First-principles data

A dilute solid solution of hafnium in hexagonal Ta₃SiB₄ [P6̄m2, No. 187] was studied in DFT (r2SCAN), where its Ta-site substitutional solution enthalpy of Hf equals -2.27 eV, its enthalpy of solution of Hf substituting for Ta at the solubility limit equals 0.02 eV and its relaxation volume of Hf on the Ta site equals 2.1 Å3.